Calculated properties

| Crystal | Symmetry | Theory | Result |
|---|---|---|---|
| SrIrGe₂ | #63 | r2SCAN | Vzz(Ir) 6.75 ×10²¹ V/m²; quadrupole asymmetry parameter for iridium 0.91 |
| SrLaPt₈B₂ | #191 | r2SCAN | Vzz(B) -0.29 ×10²¹ V/m²; modulus of the boron nuclear quadrupole coupling e²Qq/h 0.286 MHz; highest pure quadrupole resonance frequency of boron 0.143 MHz |
| RbAuF₆ | #148 | r2SCAN | Vzz(Au) 0.48 ×10²¹ V/m²; quadrupole asymmetry parameter for gold 0.00 |
| Ti₃IrSe₆ | #148 | r2SCAN | Vzz(Ir) -0.30 ×10²¹ V/m²; quadrupole asymmetry parameter for iridium 0.00; modulus of the iridium nuclear quadrupole coupling e²Qq/h 5.99 MHz; highest pure quadrupole resonance frequency of iridium 3.00 MHz |